DFT results

Cs2MnF5 (cesium manganese fluoride) in P4/mmm by DFT-r2SCAN -> formation enthalpy -3.05 eV per atom
CdZn3SeTe3 in Amm2 by DFT-PBEsol -> formation enthalpy -0.44 eV per atom
NbW2S4 (niobium tungsten sulfide) in C2/m by PET-OMat-S (machine-learned potential) -> formation enthalpy -0.62 eV per atom
ordered Mg0.25Cd0.5Hg0.25Se in Pmm2 by rMS-RPBEl -> formation enthalpy -0.63 eV per atom
In5N2PAs2 in R3m by DFT-PBEsol -> formation enthalpy 0.08 eV per atom
Zr4BN3 in Pm-3m by PET-MAD-S 1.6 (machine-learned potential) -> formation enthalpy -1.68 eV per atom
La3Au3SbP2H3 in R3 by r2SCAN+D3(BJ)-ATM+SOC -> formation enthalpy -0.92 eV per atom
ZnPb2SSe2 in P-3m1 by DFT (LDA) -> formation enthalpy -0.48 eV per atom
TiWAl intermetallic in Fmm2 by DFT-HSE06 -> formation enthalpy -0.17 eV per atom
Ta2SiC in R-3m by DFT-HSE06 -> formation enthalpy -0.44 eV per atom
Cu2CdGeTe4 in I-42m by DFT-PBEsol -> formation enthalpy -0.13 eV per atom
TiCu2Al3 in Pm by DFT-HSE06 -> formation enthalpy -0.24 eV per atom